First-principles data

We ran r2SCAN on Nb incorporated on the Ta sublattice (site 2 of 3) in rhombohedral TiTa₅C₃ (space group #146) (1/20 substitution) and found that its mean density of states in a window of roughly ±0.4 eV centred on EF is 0.433 states/eV per atom.

We ran PBEsol on W incorporated on the Mo sublattice in orthorhombic CaMo₂O₄ (space group #74) (1/8 substitution) (remark: doubtful: the cell isn't fully relaxed) and found that its total spin moment per cell is 0.032 μB and its highest spin moment of any atom is 1.185 μB.

When monoclinic Sc₈AlInSe₂S₄ (space group #12) is calculated with r²SCAN+SOC (remark: doubtful: it includes the strain energy of another functional's geometry), the mixing energy relative to Sc₄InSeS₂ and Sc₄AlSeS₂ in the P2/m structure is 2.012 meV/atom.

When the rhombohedral Fe₃Ge₂(10-11) surface (space group #166) (12.5 Å thick film) is calculated with PBEsol, the work function Φ is 4.68 eV.

When Sn substituting for Pb in Pb2FeNbO6 (space group I4/mmm) (1 in 6) is calculated with r2SCAN (remark: not the ground state), the mean density of states in a window of roughly ±0.4 eV centred on EF is 0.007 states/eV per atom, the total spin moment per cell is 15 μB and the highest spin moment of any atom is 4.076 μB.

When monoclinic ordered Sn₁.₅Si₁.₅N₄ (space group #5) is calculated with HSE06, the theoretical widest DOS gap near the Fermi level EF is 2.786 eV and the theoretical energy separation between the highest filled and lowest empty states is 2.786 eV.

When a (10-10)-oriented slab of Y₃CuAl₅ (~12 Å thick, indexed on the ordered crystal's axes, outermost Y replaced by Lu) is calculated with PBEsol, the work function Φ is 3.60 eV.

When the orthorhombic In₂AlAs₃(110) surface (space group #20) (11.3 Å thick film) is calculated with rMS-RPBEl, the electron affinity (EA) is 3.57 eV.

We ran PBEsol on rhombohedral NaTcCl₆ (space group #166) and found that its mean density of states in a window of roughly ±0.4 eV centred on EF is 0.988 states/eV per atom.

We ran HISS on the (010) surface of Sc5Bi (space group Cmmm) (20.9 Å film) and found that its mean density of states in a window of roughly ±0.2 eV centred on EF is 1.256 states/eV per atom.

When the hexagonal ScPt₃Al₂(10-10) surface (space group #194) (7.4 Å thick film) is calculated with r2SCAN, the surface energy is 2.01 J m-2.

When substitutional Cd in hexagonal diamond silicon (1/48 substitution) is calculated with r²SCAN+rVV10, the energy of substitution is 2.41 eV.

We ran HSE06 on a neutral W-on-vanadium antisite defect in orthorhombic V₂WSi₆ (space group #21) (periodic cell with 36 atoms) and found that its mean density of states in a window of roughly ±0.4 eV centred on EF is 0.259 states/eV per atom.

When the rocksalt thorium monocarbide(001) surface (13.2 Å thick film) is calculated with r²SCAN+SOC, the surface energy is 0.94 J m-2.

When Se incorporated on the P sublattice in trigonal U₂PN₂ (space group #164) (1/6 substitution) is calculated with PBEsol, the mean density of states in a window of roughly ±0.4 eV centred on EF is 1.754 states/eV per atom, the electron spin polarization in an energy window around EF is 32.75 %, the total spin moment per cell is 9.71 μB and the highest spin moment of any atom is 0.659 μB.

We ran r²SCAN+rVV10 on a neutral Sr monovacancy (next to 3 Ba and 5 Sr) in trigonal Ba₂Sr₇ (space group #164) (periodic cell with 36 atoms) and found that its mean density of states in a window of roughly ±0.4 eV centred on EF is 1.455 states/eV per atom.

When the (10-11) surface of Mn3Sn2 (space group R-3m) (17.8 Å film) is calculated with MACE-MPA-0 (machine-learned potential) (remark: not the ground state), the surface energy is 0.97 J m-2.

When a neutral Au-on-Ti antisite in TiAu (space group P4/mmm) (32-atom cell, Au-rich) is calculated with PBEsol, the E_f is -0.22 eV.

When the perovskite gadolinium chromite(001) surface (10.5 Å thick film) is calculated with PBEsol (remark: not the ground state), the ionization potential (IP) is 3.80 eV.

We ran PBEsol on the rhombohedral Pt₃Te₂(0001) surface (space group #155) (10.6 Å thick film) and found that its surface energy is 1.03 J m-2.

When Co incorporated on the Rh sublattice in monoclinic La₃Ir₇Rh₂ (space group #12) (1/6 substitution) is calculated with r2SCAN, the energy of substitution is 0.39 eV.

When Sb incorporated on the Ge sublattice (site 6 of 8) in monoclinic Ge₈SSe₅Te₂ (space group #6) (1/16 substitution) is calculated with LMBJ, the theoretical widest DOS gap near the Fermi level EF is 0.562 eV and the theoretical energy separation between the highest filled and lowest empty states is 0.000 eV.

When rhombohedral La₂Ir₃Hg (space group #166) is calculated with PET-MAD-S 1.6 (machine-learned potential), the E_f is -0.54 eV atom⁻¹.

When Ni substituting for Fe in Ta4FeP (space group P4/mcc) (1 in 4) is calculated with HSE06, the mean density of states in a window of roughly ±0.4 eV centred on EF is 0.492 states/eV per atom.